Simulation summary

HSE06 predicts that SnGe3O6 [R3] (remark: doubtful: it includes the strain energy of another functional's geometry) has a mixing energy relative to Sn<sub>2</sub>O<sub>3</sub> and Ge<sub>2</sub>O<sub>3</sub> in the R-3 structure of 67.67 meV atom⁻¹.

MACE-MPA-0 (machine-learned potential) gives SnGeO<sub>3</sub> [R-3] (remark: doubtful: it includes the strain energy of another functional's geometry) a mixing energy relative to Sn<sub>2</sub>O<sub>3</sub> and Ge<sub>2</sub>O<sub>3</sub> in the R-3 structure of 103.4 meV atom⁻¹.